An O atom (bonded to 2 Ga and 1 Zn; 3.53 Å from the defect) at an O vacancy holding two H (charge +2; as one H on metal and a hydroxyl; the missing O was bonded to 1 In and 2 Ga; nearest metals Ga at 1.9 Å, Ga at 2.1 Å, In at 2.3 Å, Zn at 2.9 Å and Zn at 3.1 Å) in amorphous InGaZnO4 was studied in DFT-r2SCAN (remark: such values missed their lab check; a learned potential made the glass; includes a lasting rearrangement of the glass), where its ¹⁷O quadrupole coupling C_Q (eQV_zz/h) equals 4.40 MHz and its electric-field-gradient (EFG) asymmetry η equals 0.37.
Within HISS, a Si dangling bond (backed by two Si and one O) with added OH near the interface of HfO2 on Si(001) (0.6 Å from the bottom HfO2/Si(001) interface (interface 2), on the Si side) (remark: one site in one model; the site was built around H, so may be tight; a lower structure may be missing; not checked against measurements) is found to have a passivation reaction energy (negative if exothermic) exchanging atoms with O2 molecules and H2 molecules (Fermi level at mid-gap of Si) of -5.11 eV and an energy change on passivation by H2O, giving off 1/2 H2, with the Fermi level at the centre of the silicon band gap (negative if energy is released) of -2.35 eV.
Within B3LYP-D4/C-PCM, the second transition state in the aqueous cleavage of the Sc-O bond of Sc(OH)F(H2O)-OSc(OH)2(H2O) (a cluster model of Sc2O3) by HCl (3 further explicit waters, etchant at 1 mol/L, its parts already together, a path on which the metal first binds the new group; at this point: 2 H transfers) is found to have an internuclear distance of the scissile Sc–O bond to the leaving group of 2.371 Å and an imaginary frequency magnitude of 764 1/cm.
the acid dissociation [WO2(C6H6O7)(OH)]⁻ ⇌ [WO2(C6H5O7)(OH)]²⁻ + H⁺ in aqueous solution (ligand, in any protonation state: citrate) was studied in LC-ωPBE-D3(BJ)/SMD//B3LYP-D4 with no outer waters and a literature proton hydration energy (remark: the same calculation in ωB97M-V/SMD missed its lab check; the method's mean absolute error on like measurements is 4.1 log units), where its pK_a at 25 °C equals 0.7.
A C atom (bonded to 3 H and C; one of 2 alike) of intact adsorbed acetylacetone (enol) on amorphous HfO2 with 6.7 OH per nm² (coverage 0.84 per nm²) was studied in PBEsol ΔSCF on r²SCAN+rVV10 geometries (remark: not checked against measurements; one small patch, and a learned potential made the glass), where its C 1s BE shift from Hacac vapor (reference atom: C bonded to 3 H and C, heavy-neighbor distance 1.50 Å) equals -1.03 eV.
Within transition-state theory on HSE06-D3(BJ)//r²SCAN+rVV10 with a CCSD(T) cluster correction, the etch step (*O)2Si(OH)2 + HCOOH(g) → (*O)Si(OCHO)(OH)2 + *OH (HCOOH breaking the Si-O back bond; once the site has reacted with 1 H2O) on OH-terminated SiO2(101) (α-cristobalite, single silanols, 4.9 OH nm⁻²) (1.63 nm² surface cell) (remark: r2SCAN+rVV10 missed its lab check on barriers) is found to have a base-10 logarithm of the reaction rate in s⁻¹ per unoccupied site, starting from the gaseous reactant at 1 Torr and 250 °C of -6.9, a base-10 logarithm of the reaction rate in s⁻¹ per unoccupied site, starting from the gaseous reactant at 1 Torr and 600 °C of -3.9, a log10 k (k in s⁻¹, reaction from the adsorbed state, 25 °C) of -13.0, a log10 k (k in s⁻¹, reaction from the adsorbed state, 250 °C) of -2.2 and a log10 k (k in s⁻¹, reaction from the adsorbed state, 600 °C) of 3.5.
Within PBEsol on r²SCAN geometries, slip by 1/6[11-2] on (111) in InSb (F-43m) (in the glide set, under 2% compressive biaxial strain in the plane) (remark: not checked against measurements) is found to have an unstable stacking fault energy γ_usf with relaxation only normal to the slip plane of 935 mJ/m² and a generalized stacking fault energy (GSFE) at the end of the slip path, relaxed only normal to the fault plane of 31.9 mJ/m².
A Ti atom (in C8H25N4Ti, which has no bond to the surface; bonded to 4 N) of reacted Ti(NMe2)4 (turned into C8H25N4Ti (with H from the slab, with no bond to the surface)) on Ru(0001) surface with a monolayer of hydrogen adsorbed at fcc hollow sites (surface coverage 0.99 nm⁻²) was studied in PBEsol ΔSCF on r²SCAN+rVV10 geometries (remark: its lab check passed, but had no case like this; its calibration, in a metal, may not carry over; other products may be lower; a charge-transfer final state, so the main line may lie higher; less sure for a transition metal in a compound), where its Ti 2p3/2 XPS peak position on a Fermi-referenced binding-energy scale calibrated with one measured line equals 455.46 eV.
Within ωB97X-D3(BJ), gaseous IrCl(CO)⁺ (doublet, cation of: carbonylchloroiridium) is found to have a mode 1 harmonic frequency (6 modes sorted low to high) of 111 1/cm, a mode 2 harmonic frequency (6 modes sorted low to high) of 427 1/cm, a mode 3 harmonic frequency (6 modes sorted low to high) of 458 1/cm, a mode 4 harmonic frequency (6 modes sorted low to high) of 484 1/cm, a mode 5 harmonic frequency (6 modes sorted low to high) of 530 1/cm and a mode 6 harmonic frequency (6 modes sorted low to high) of 2277 1/cm.
2-atom ruthenium cluster on the (110) surface of silicon, each top Si atom capped by one H (lowest-energy configuration found, surface reaction allowed) was studied in r²SCAN+rVV10 (remark: it reacts with the surface, and a lower structure may well be missing), where its smallest Ru-Ru separation within the cluster equals 2.80 Å, its distance to the nearest surface H atom equals 1.59 Å, its μ_spin(cluster), Hirshfeld equals 0.0 μ_B and its E_adh (vs. isolated cluster at its as-adsorbed geometry, positive if bound) equals 8.42 eV.
Within r²SCAN+rVV10, AlMe3 adsorbed on 4H-SiC(0001), with one H on each top Si atom (molecular adsorption, coverage 1.02 nm⁻²) is found to have a shortest nonbonded distance from Al of the adsorbed species to H of the substrate surface of 2.40 Å.
dissociative electron ionisation of an isolated HOCO molecule into CO⁺, neutral OH and 2 outgoing electrons (parent molecule: hydroxyformyl radical) was studied in ωB97M-V//ωB97X-D3(BJ) (remark: not checked against measurements), where its thermodynamic threshold energy at 0 K equals 15.23 eV.
An In atom (neighbours O at 2.06, 2.07, 2.13 and 2.16 Å; H at 1.83 Å; nearest metal Zn at 3.04 Å; 1.83 Å from the defect) at an O vacancy holding two H (charge 0; as two H on metals; the missing O was bonded to 3 In; nearest metals In at 2.0 Å, In at 2.1 Å, In at 2.3 Å, In at 2.8 Å and In at 3.3 Å) in amorphous indium zinc oxide with an atomic In:Zn ratio of 5:1 was studied in LAK ΔSCF on r²SCAN geometries (remark: not checked against measurements; a learned potential made the glass), where its In 3d binding energy relative to the average for indium in the defect-free film equals -0.02 eV.
Tetrakis(dimethylamido)hafnium adsorbed on a full inhibitor layer of aniline (bound by aniline → C6H6N* + H*; 4.5 per nm²), less one molecule per cell, on clean TiSi2(001) with the C54 structure (1.57 nm² supercell) was studied in optB88-vdW//r²SCAN+rVV10 (remark: not checked against measurements; other bonds change too; the slab has a lower form), where its molecular adsorption energy, E(surface + molecule) − E(surface) − E(molecule) equals -1.20 eV.
Substitutional gallium on the indium site in cubic indium(III) oxide (charge +1, spin 1/2, on the In site with 6 O at a mean 2.18 Å, about C1 symmetry, nucleus: In with 6 O at 2.11 to 2.26 Å, 4.81 Å from the atom with the most spin) was studied in r²SCAN on HSE06 geometries (remark: the isotropic part lacks core polarization), where its isotropic hyperfine coupling constant a_iso for ¹¹⁵In equals -55.7 MHz and its anisotropic ¹¹⁵In hyperfine interaction constant b (A∥ = a + 2b) equals 1.50 MHz.
A suspended (010)-oriented film, 1.17 nm in thickness, of nickel monosilicide (Pnma, orthorhombic) (thickness: 7 atomic layers, adsorbate: F (ordered, top side only), coverage: 3.5 atoms/nm²) was studied in DFT-r2SCAN, where its geometry-optimised interlayer separation (layers 1 and 2 from the top) equals 1.518 Å, its geometry-optimised interlayer separation (layers 2 and 3 from the top) equals 1.656 Å and its geometry-optimised interlayer separation (layers 3 and 4 from the top) equals 1.655 Å.
The W_Cu–F_Cu defect pair in copper (Fm-3m, cubic) (supercell of 108 sites, pair distance 2.07 Å, ideal sites 2.53 Å apart, 4 shared host neighbours) was studied in RPBE on rescaled r²SCAN geometries (remark: the same calculation in r2SCAN missed its lab check on indium's pairs in Cu and Ag), where its binding energy of the complex (positive if association is favoured) equals 0.175 eV.
the reaction HCOOH* → COOH* + H* on Mo(110) precovered with 2.7 CH2CHCH2 per nm² (1.12 nm² cell) was studied in harmonic transition-state theory on rev-vdW-DF2 (remark: this method missed its lab check on clean surfaces' barriers; any barrier to entering the layer is left out), where its log₁₀ of the reaction probability per gas-surface collision at 300 °C, without blocking by the layer equals 0.0.
Within rev-vdW-DF2, an ordered monolayer of the phosphonic acid C12H27O3P (R-PO(OH)2 → RPO3H* + ½ H2, R = dodecyl) on bare Rh(111) surface (packing density 4.6 molecules/nm², 2 per supercell) (remark: this kind of calculation missed its lab check; such changes were mostly too negative) is found to have a change in work function after coating (Δφ) of -1.84 eV.
Within ωB97M-V//ωB97X-D3(BJ), the gas-phase dissociative electron attachment e⁻ + Rh(EtCp) → Rh + EtCp⁻ (remark: not checked against measurements; a ground state's spin is unsure; an atom's spin-orbit lowering may be too small) is found to have a thermodynamic threshold energy at 0 K of 1.56 eV.
Within r²SCAN+rVV10, the reaction N-H* + Ru(EtCp)2 → N-Ru(EtCp)* + EtCpH (Ru(EtCp)2 = bis(ethylcyclopentadienyl)ruthenium) at a full inhibitor layer of methanesulfonic acid (bound by MeSO3H + NH2* → CH3SO3* + NH3; 3.4 per nm²), less one molecule per cell, on amorphous Si3N4 with 4.3 NH2 and 4.3 NH per nm² (1.16 nm² cell) (remark: not checked against measurements; its edge-sharing tetrahedra may be unusually reactive; one patch of a glass that a learned potential made; the slab has a lower form) is found to have an energy of the adsorbed products relative to the separated reactants of 1.17 eV.
Within rev-vdW-DF2, monoclinic Nb6C5 (remark: not checked against measurements) is found to have an E_f of -0.68 eV atom⁻¹.
Within CCSD(T)//ωB97X-D3(BJ), the gas-phase ion-pair formation e⁻ + GaCl2(OH2) → GaCl(OH2)⁺ + Cl⁻ + e⁻ (remark: not checked against measurements) is found to have a thermodynamic threshold energy at 0 K of 7.41 eV.
Within optB88-vdW//rev-vdW-DF2, Hf(NH)I* dissociation to HfNI* + H* on the HfN(100) surface exposing both Hf and N (remark: this method puts whole depositions too far uphill; the program warned about an electronic state) is found to have a ΔrE for separately adsorbed species of 0.32 eV.